Computed values

r2SCAN+rVV10 predicts that a Pca2_1 HfO₂ (111) slab in vacuum (10 cation layers) (c as polar axis, F⁻ bound to the positive polar surface and F on O sites of the negative one, areal density 1 per 45 Å² each) (remark: not checked against measurements) has an average bond length in cation layer 1 from the positive polar surface of 2.111 Å, an average bond length in cation layer 2 from the positive polar surface of 2.130 Å, an average bond length in cation layer 3 from the positive polar surface of 2.132 Å, an average bond length in cation layer 4 from the positive polar surface of 2.131 Å, an average bond length in cation layer 5 from the positive polar surface of 2.131 Å and an average bond length in cation layer 6 from the positive polar surface of 2.131 Å.